Calculations on a Cl-on-O substitution (Cl_O) in Y₂BiO₂ (I4/mmm) (on 1 of 10 sublattice sites) with GGA-PBEsol yield a density of states within about 0.4 eV of the Fermi energy of 0.120 states/eV per atom. Calculations on a Pt-on-Cu substitution (Pt_Cu) in AuCuGa₂O₄ (P6̄m2) (on 1 of 4 sublattice sites) with r²SCAN yield a substitutional energy of 1.08 eV. Calculations on a sheet of TiCl₃ (C2/c) (1-layer) with LDA yield a density of states within about 0.2 eV of the Fermi energy of 0.871 states/eV per atom, a spin polarisation in the vicinity of the Fermi level of 99.88 % and a highest spin moment of any atom of 0.890 μB. Calculations on Cu substituting for Pd (site 2 of 5) in Pd12AuBi3 (P4/mmm) (1 in 24) with GGA-PBEsol yield a density of states within about 0.4 eV of the Fermi energy of 0.546 states/eV per atom. Calculations on the (11-20) surface of Ti4C2GeSn (P-6m2) (6.2 Å film) with GGA-PBEsol yield an E_vac − E_F of 3.51 eV. Calculations on the (001) surface of NbGaF6 (Fm-3m) (13.4 Å film) with HSE12 yield a computed minimum direct energy gap of 4.110 eV. Calculations on SrBiO₃ (R3̄) with r2SCAN+D3(BJ)-ATM yield a computed minimum direct energy gap of 1.518 eV. Calculations on a (101) film of Ca₃W₂N₆ (thickness: approx. 8 Å, indexing: ordered cell, substitution: As for outermost N) with HISS yield a conduction band minimum below the vacuum level of 4.15 eV. Calculations on CsLiTeBr₄Cl₂ (C2) with r²SCAN yield an incompressibility of 12 GPa. With r²SCAN, we obtain for a Cu-on-Hf substitution (Cu_Hf) in Hf₂S (P6₃/mmc) (on 1 of 16 sublattice sites) a density of states within about 0.4 eV of the Fermi energy of 0.339 states/eV per atom. With r²SCAN, we obtain for a neutral vacant O site (Va_O) (site 1 of 8) in BaSr₃Zr₄O₁₂ (Pm) (40 atoms/cell) a mean outward NN displacement Δr around the defect of 0.022 Å and a largest host-atom relaxation distance of 0.060 Å. Calculations on Cu₄ZnCdGe₂S₄Te₄ (P1) with GGA-PBEsol yield a volume per atom of 22.7 A^3/atom. Calculations on the (001) surface of La4YSe5 (I4/m) (9.0 Å film) with HSE12s yield a computed band-gap energy of 0.00 eV. Calculations on the (101) surface of Fe3Pt2 (I4/mmm) (7.9 Å film) with r²SCAN yield an E_vac − E_F of 4.54 eV. With GGA-PBEsol, we obtain for Pb4SSe2Te (R3m) a volume per atom of 28.9 A^3/atom. Calculations on the (001) surface of Zr2NiCu (P21/m) (5.9 Å film) with HSE yield a computed band-gap energy of 0.00 eV.